Computed values

indium phosphide (InP), carbon–hydrogen complex (C_P–H_i), charge 0, C3v symmetry, local vibrational mode: the 4th highest of 4; r2SCAN; harmonic vibrational frequency 410 cm⁻¹; harmonic vibrational frequency of the deuterated defect (H → D) 398 cm⁻¹; vibrational frequency in the harmonic approximation with the defect's C labelled as ¹³C rather than ¹²C 398 cm⁻¹